First-principles data

cubic Y2O3 in Ia-3, Zr on Y's site, charge +1, on the Y site with 6 O at 2.25 to 2.33 Å, atom: Y with 6 O at 2.25 to 2.37 Å, 3.5 Å from the defect; r2SCAN ΔSCF (remark: such values missed their lab check, which had only other elements); Y 3d binding energy shift with respect to the corresponding site in the pristine bulk: 0.36 eV; Y 3d core-level binding energy shift relative to the average over Y sites in the perfect crystal: 0.44 eV; Y 3d initial-state CLS vs. the equivalent site in defect-free bulk: 0.36 eV; core-hole screening component of the yttrium 3d XPS chemical shift vs. the same crystallographic site in the defect-free crystal: 0.00 eV
HfO4Zr in Pc, monoclinic, Y replacing Zr next to an O vacancy defect, polar orthorhombic phase, Hf and Zr in alternate (001) planes, charge +1, on the O site with 2 Zr at 2.04 to 2.16 Å and 1 Hf at 2.13 Å, atom: Y with 7 O at 2.18 to 2.87 Å, part of the defect; HSE06 ΔSCF on r2SCAN geometries (remark: such values missed their lab check, which had only other elements); Y 3d BE shift referenced to the yttrium-on-hafnium defect with charge -1: 0.92 eV
α-Ge, substitutional Y, at the measured lattice, charge +1, atom: Y with 10 Ge at 2.69 to 3.65 Å, part of the defect; r2SCAN ΔSCF (remark: such values missed their lab check, which had only other elements; one k-point can split like atoms by about 0.3 eV); Y 3d BE shift referenced to the yttrium-on-germanium defect with charge -1: -0.49 eV; Y 3d initial-state CLS vs. Y_Ge (q = -1): -0.47 eV; final-state screening term in ΔEB(Y 3d) relative to Y_Ge(q = -1): -0.02 eV
amorphous SiO2 with an amorphous Y2O3 overlayer, Y atom (bonded to 7 O at 2.25 to 2.64 Å; 2.8 Å into the amorphous Y2O3 from the interface) in a stack; PBEsol ΔSCF on HSE06 geometries (remark: atoms' shifts narrowly missed their lab check; one small model of the interface); core-level shift (CLS) of Y 3d from its mean binding energy at interior sites of the amorphous Y2O3: 0.02 eV; initial-state contribution to the Y 3d core-level shift relative to the mean line inside the amorphous Y2O3: -0.04 eV; final-state screening component of the Y 3d XPS shift from the mean line in the bulk-like region of the amorphous Y2O3: 0.06 eV